Within ωB97M-V//ωB97X-D3(BJ), gaseous TaF5(SMe2) (name: (dimethyl sulfide)pentafluorotantalum) is found to have a S 3p contribution to the hole orbital after ionisation without geometry relaxation of 74 %, a H 1s contribution to the hole orbital after ionisation without geometry relaxation of 10 %, a F 2p contribution to the hole orbital after ionisation without geometry relaxation of 6 % and an rms radius of the orbital vacated by ionization without geometry relaxation of 1.7 Å.
Within PBE0-D3(BJ)/SMD//B3LYP-D4 with no outer waters, the aqueous conversion of [Cu(HO2)(H2O)4]⁺ (square pyramidal, doublet, ligand bound by 1 O, protonated at O) to [Cu(HO2)(H2O)3]⁺ (square planar, doublet, ligand bound by 1 O, protonated at O) (balanced by liquid water; ligand, in any protonation state: peroxide) (remark: not checked against measurements) is found to have a standard Gibbs energy change at 25 °C of 4.7 kJ/mol.
The 12 O atoms (those within 4 Å of the defect) at an O vacancy (charge +2; the missing O was bonded to 3 In and 1 Ga; nearest metals Ga at 2.2 Å, In at 2.3 Å, In at 2.4 Å, In at 2.5 Å and Zn at 3.2 Å) in amorphous mixed oxide of indium, gallium and zinc in the atomic proportions 3:1:2 was studied in DFT-r2SCAN (remark: not checked against measurements; a learned potential made the glass; without the cell's charged background, about 0.2 eV higher per unit of positive charge), where its initial-state contribution to the mean oxygen 1s binding-energy shift from the same atoms in the absence of the defect equals 0.39 eV.
gaseous NBr3 (name: nitrogen tribromide) was studied in ωB97M-V//ωB97X-D3(BJ) (remark: not checked against measurements; spin-contaminated), where its anion vertical electron detachment energy (VEDE) equals 3.32 eV.
Within LAK on r2SCAN geometries, a Ga atom (bonded to 5 O; 3.22 Å from the defect) at an O vacancy holding one H (charge +1; as H on metal; the missing O was bonded to 4 Ga; nearest metals Ga at 1.8 Å, Ga at 2.1 Å, Ga at 2.2 Å, Ga at 2.3 Å and Ga at 3.4 Å) in amorphous Ga2O3 (remark: such values missed their lab check; a learned potential made the glass) is found to have a ⁷¹Ga QCC (C_Q) of -16.9 MHz.
Within HSE06 on r2SCAN geometries, an O atom (bonded to 2 In and 2 Zn; 3.73 Å from the defect) at interstitial H (charge -1; as a hydroxyl; nearest metals In at 2.7 Å, In at 2.8 Å, In at 2.9 Å, Ga at 2.9 Å and Zn at 3.1 Å) in amorphous In-Ga-Zn oxide (In:Ga:Zn = 3:1:1) (remark: such values missed their lab check; a learned potential made the glass; it may ionize in a larger cell; metals trap two of the electrons, and in HSE06 such forms are almost never as stable as charge +1; includes a lasting rearrangement of the glass) is found to have a ¹⁷O C_Q of 3.04 MHz.
the first transition state in the aqueous cleavage of the Si-N bond of SiH-NH at a corner of the cage Si4(NH)6, whose other corners bear H (a cluster model of silicon nitride) by water (3 further explicit waters, in pure water, associative path; at this point: Si-O forms and H transfer) was studied in B3LYP-D4/C-PCM, where its length of the Si–N bond to the leaving group equals 1.884 Å, its magnitude of the imaginary frequency ν‡ equals 140 cm⁻¹, its forming Si–O bond distance equals 2.575 Å and its entering group–reaction centre–leaving group angle equals 74 °.
Within r2SCAN+rVV10, the reaction Ti-O + H2O → Ti-OH + H-O of one molecule with one Ti-O bond in TiSi2O6 (amorphous) (at one 2.18 Å bond picked for a low transition state and for a low product, with the attacked Ti bonded to 6 O, and the leaving O to 3 Ti at angles of 92° and 98° to the bond, with the molecule beside it, before it reacts) (remark: a learned potential made the glass; other bonds change too) is found to have a q_Bader(attacked Ti) of 2.29 e, a QTAIM charge of the leaving O atom of -1.09 e, a Bader effective charge of the O atom originating from the molecule of -1.32 e and a Bader charge q(H) of the transferred atom of 0.68 e.
One He atom in organosilicate glass (SiCOH) with one methyl group to each Si (modelled as Si22C22O33H66) was studied in PBE0-D3(BJ) on r2SCAN+rVV10 geometries (remark: not checked against measurements; the glass is a bond-switching model; in some cells the top is approximate, as no saddle converged), where its median Ea for permeation (highest transition state on the easiest route through the glass vs. the free gas, n = 5 cells) equals 0.19 eV and its median diffusion barrier over 5 cells (highest point on the lowest-barrier path through the glass, relative to the lowest-energy site) equals 0.23 eV.
substitutional Ir on the Ta site in amorphous Ta50Si20N30 (mean over sites) was studied in RPBE on r2SCAN geometries (remark: not checked against measurements; a learned potential made the glass), where its substitutional energy with respect to bulk iridium and bulk tantalum equals 0.91 eV.
Tetrakis(dimethylamido)hafnium adsorbed on a full inhibitor layer of pyridine (bound by pyridine + H* → C5H6N*; 1.4 per nm²), less one molecule per cell, on a-TiO2 (4.1 OH/nm²) (1.46 nm² cell, gas at 10 Pa) was studied in transition-state theory on optB88-vdW//r2SCAN+rVV10 (remark: not checked against measurements; one patch of a glass that a learned potential made; with estimated vibrations), where its log10 of the equilibrium site occupancy (fraction of sites) by the intact molecule at 250 °C, neglecting reactions equals 0.0.
the gas-phase reaction GaH3 + H2O → GaH2(OH) + H2 was studied in r2SCAN-D4//PBE0-D3(BJ) (remark: not checked against measurements; the barrier from the reactants' complex may be much higher), where its Δ‡H (one step, 298 K, from separated reactants) equals 23.2 kJ/mol.
Within PBE0-D3(BJ), gaseous CH2CHCHCO is found to have a C-H bond distance of 1.08 Å, a shortest C-C distance of 1.320 Å, a maximum carbon–carbon bond distance of 1.45 Å and a C-O bond distance of 1.16 Å.
the (33-62) twin boundary in WC-type WC was studied in DFT-r2SCAN (remark: not checked against measurements), where its W_sep referenced to bulk-cut surfaces after relaxation equals 4.68 J/m^2 and its bulk cleavage energy on the grain boundary planes equals 8.75 J/m^2.
wurtzite AlN doped with 33.3% Lu on the cation sites ((0001) film at -1% biaxial strain, one quasi-random Al32Lu16N48 cell) was studied in DFT (LDA) (remark: not checked against measurements), where its stiffened longitudinal acoustic velocity along c equals 6.58 km/s.
The reaction B2H6(g) → BH3* + BH3(g) (dissociative adsorption; one BH3 stays on the Ge rest atom) at an adatom and the nearest rest atom (bare Ge and bare Ge) on clean adatom-covered Ge(111)-(2×2) surface (1.66 nm² cell) was studied in r2SCAN+rVV10, where its bond distance of the new B-Ge bond in the product state equals 2.08 Å.
HCl adsorbed on AlN(10-10), with one NH2 on each top Al and one H on each top N (coverage 1.08 per nm², reacted: split into Cl (unbound) and H (on N), 1 Cl-H bond opened) was studied in rev-vdW-DF2//r2SCAN+rVV10 (remark: not checked against measurements; other products may be lower), where its energy change on reactive adsorption of the gas-phase molecule (negative if exothermic) equals -1.42 eV.
Within r2SCAN+rVV10, an O atom (in C5H9O2; bonded to C; accepting an H bond from O) of reacted tBuCOOH (split into C5H9O2 (on Si) and H (on O)) on dried non-crystalline SiO2 with strained, surface-exposed Si and free OH at an areal density of 1.4 nm⁻² (coverage 0.69 per nm²) (remark: one small patch, and a learned potential made the glass; the surface is metastable, as it has a lower form; other products may be lower) is found to have an O-C bond distance of 1.21 Å, a d(H···A) of the H-bond accepted from O of 2.01 Å and a Δz above the uppermost heavy atom of the adsorbate-free surface of 0.8 Å.
An O atom (bonded to 2 In and 1 Zn; 2.52 Å from the defect) at an O vacancy holding two H (charge 0; as two H on metals; the missing O was bonded to 2 In and 1 Ga; nearest metals Ga at 1.7 Å, In at 2.0 Å, In at 2.4 Å, Ga at 3.3 Å and Zn at 3.8 Å) in a-InGaZnO4 (low density, 4.75 g/cc) was studied in HSE06 on r2SCAN geometries (remark: such values missed their lab check; a learned potential made the glass), where its ¹⁷O C_Q equals 5.56 MHz.
C-decorated Σ7 (21-30)[0001] STGB of HCP Ru (interstitial, 1.64 solute atoms per nm²) was studied in PBEsol + Landauer transport (remark: the same calculation in r2SCAN missed its lab check on pure metals' clean boundaries; may not be converged), where its change in specific resistance relative to the clean grain boundary equals 0.068 fΩ m², its RA equals 0.647 fΩ m², its average reflection probability R equals 48.6 % and its Landauer conductance per unit area equals 0.7504 ×10¹⁵ S/m².
tetragonal (P42/nmc) HfO2 with N on 9.38% of the anion sites and compensating vacancies on 4.69% of the O sites (stress-free, Hf32O55N6 cell) was studied in DFT (LDA) (remark: not checked against measurements), where its min(apc, bpc, cpc) equals 5.004 Å, its intermediate pseudocubic lattice parameter equals 5.018 Å and its pseudocubic long-axis length equals 5.055 Å.
The reaction NMe2* → MeN=CH2* + H* (ligand's decomposition on a metal; following HNMe2 → NMe2* + H) on bare Rh(111) (0.99 nm² cell) was studied in RPBE//r2SCAN+rVV10 (remark: its electronic state is in doubt; r2SCAN+rVV10's magnetism here may be an artefact), where its forward activation energy equals 0.53 eV and its activation energy of the reverse reaction equals 0.69 eV.
Within DFT-HSE06, a defect pair of C incorporated on the O sublattice and a vacancy on the O sublattice in HZO (HfZrO4) (space group Pc, monoclinic) (an ordered alloy, in its lowest form at each charge) (remark: not checked against measurements) is found to have a relaxation volume for q = +2, EF at the VBM of 3.4 Å³, a relaxation volume ΔV_rel of the +2 charge state, Fermi energy at the conduction band edge of 6.8 Å³, a dE_f/dε_∥ ((001) biaxial strain, tension positive, charge state +2, EF = E_VBM) of -55 meV/% and a strain derivative of the defect formation energy under uniaxial tension along [100], charge state +2, Fermi level at the VBM of -7 meV/%.
Within DFT-HSE06, a defect pair of Sn incorporated on the Mg sublattice and a vacancy on the Mg sublattice in rocksalt magnesium oxide (in the lowest form on its migration path) (remark: not checked against measurements) is found to have a P_min (q = 0), lowest principal value of the elastic dipole tensor Pij (P > 0 for expansion) of 5.7 eV, an intermediate eigenvalue of the elastic dipole tensor in charge state 0 (positive for lattice expansion) of 6.1 eV and a P1 in the 0 charge state (elastic dipole principal values ordered P1 ≥ P2 ≥ P3, positive for dilatation of the crystal) of 7.8 eV.
Within transition-state theory on r2SCAN+rVV10 (no better than guessing on published processes), the initial uptake of bis(ethylcyclopentadienyl)ruthenium after the inhibitor butanal (100 Pa; a full layer wherever it stays) on bare Mo(110) versus methylated amorphous SiO2 (a model of SiOCH), with 2.8 Si-CH3 and 1.4 OH per nm² (precursor at 10 Pa) (remark: this method missed its lab check on sticking probabilities; first steps on ideal surfaces, not a film's selectivity; one patch of a glass that a learned potential made; the limits are for a further step that takes 1 s or no time; the slab may have a lower form; this approach missed its lab check on selectivity; uptake on Mo(110) may be too high; uptake on SiOCH may be too high) is found to have a lower limit of the common logarithm of the Mo(110)-to-SiOCH uptake-rate ratio at 150 °C of -11.1 and a log10(uptake rate on Mo(110) / uptake rate on SiOCH) at 150 °C, upper limit of -7.2.
Within DFT-r2SCAN, Cu3Au-type Ir3Ti (remark: not checked against measurements) is found to have a total EPC strength λ of 0.436, a transport electron-phonon coupling constant λtr of 0.467 and a logarithmically averaged phonon energy ħω_log of 17.0 meV.
Cr_Te in free-standing monolayer 2H-MoTe2 was studied in rev-vdW-DF2 (remark: a lower bound, as the guest's own compounds aren't counted; not checked against measurements), where its neutral defect formation energy (Mo-rich, Cr from bcc Cr) equals 3.38 eV and its neutral defect formation energy (Te-rich, Cr from bcc Cr) equals 3.64 eV.
the gas-phase reaction Sn(NEt2)2 → Sn(NHEt)(NEt2) + C2H4 was studied in transition-state theory on ωB97M-V//PBE0-D3(BJ) (remark: not checked against measurements), where its log10(k∞/s⁻¹) at 200 °C equals -15.2, its log10(k∞/s⁻¹) at 300 °C equals -10.2 and its log10(k∞/s⁻¹) at 400 °C equals -6.7.
B substituting for Si at the coincidence interface of tetragonal MoSi2(110) with Ti-terminated TiN(111) (one solute atom per 0.71 nm², matched at 4:9 surface cells, rotated by 0.1°, TiN strained by 0.9% and 0.6%) was studied in DFT-r2SCAN (remark: not checked against measurements; an idealized interface, with no sites tried inside the TiN; the conductor would break within itself first), where its bulk-to-free-surface segregation energy of a substitutional solute, bulk MoSi2 to MoSi2 fracture surface (negative ⇒ segregation favoured) equals -0.37 eV.
Migration of the Al vacancy in ruthenium aluminide (RuAl) (space group Pm-3m, cubic) (self-diffusion, rich limits set by the pure elements or spontaneous vacancies, ignoring other compounds) was studied in DFT-r2SCAN (remark: this method missed its lab check; a structure wasn't relaxed in its final electronic state; the vacancy wasn't relaxed in its final electronic state; diffusion in real samples may be far faster), where its Ru-rich activation energy for diffusion via equilibrium vacancies equals 5.68 eV and its Al-rich activation energy for diffusion via equilibrium vacancies equals 7.10 eV.
A Ga atom (neighbours O at 1.83, 1.83, 1.90 and 1.93 Å; nearest metal Ga at 2.82 Å; 3.17 Å from the defect) at interstitial H (charge +1; as a hydroxyl; nearest metals Ga at 2.5 Å, Ga at 2.5 Å, Ga at 2.7 Å, Ga at 2.8 Å and Ga at 3.1 Å) in non-crystalline In-Ga oxide of metal composition In:Ga = 1:5 was studied in LAK ΔSCF on r2SCAN geometries (remark: not checked against measurements; a learned potential made the glass; without the cell's charged background, about 0.2 eV higher per unit of positive charge), where its core-electron binding energy shift ΔCEBE of Ga 2p from the Ga mean in the defect-free film equals 0.48 eV.
Within transition-state theory on r2SCAN+rVV10 (no better than guessing on published processes), the initial uptake of MoOCl4 after the inhibitor (dimethylamino)trimethylsilane (100 Pa; a layer with a one-molecule gap in each cell wherever it stays) on clean W(110) vs. amorphous SiO2 with 4.1 OH/nm² (precursor at 10 Pa) (remark: this method missed its lab check on sticking probabilities; first steps on ideal surfaces, not a film's selectivity; one patch of a glass that a learned potential made; the slab has a lower form; this approach missed its lab check on selectivity; uptake on W(110) may be too high) is found to have a log10 of the ratio of the uptake rate on W(110) to that on SiO2 at 250 °C of 7.3.